Calculated properties

r2SCAN predicts that AuIr<sub>2</sub>Ti (space group No. 123) (fixed TiIr<sub>2</sub>Cu cell) has a ρ(300 K) of 13.2 micro-ohm cm.